transition-state theory on optB88-vdW//r²SCAN+rVV10 gives the reaction O-H* + SiH3(NiPr2) → O-SiH3* + HNiPr2 (SiH3(NiPr2) = (diisopropylamino)silane) on methylated amorphous SiO2 with 2.8 Si-CH3/nm² and 1.4 OH/nm² (model of SiOCH) (at a gas pressure of 10 Pa, in a 1.45 nm² simulation cell) (remark: r2SCAN+rVV10 missed its lab check on sticking probabilities; one patch of a glass that a learned potential made; the slab may have a lower form) a Arrhenius activation energy of the reaction from the adsorbed state (250 °C) of 0.32 eV, a log10 of the rate constant of the reaction from the adsorbed state in s⁻¹ (250 °C) of 8.7, a log10 of the reverse rate constant in s⁻¹ (250 °C) of 4.3 and a log10 of the reaction probability per collision (250 °C) of -1.8.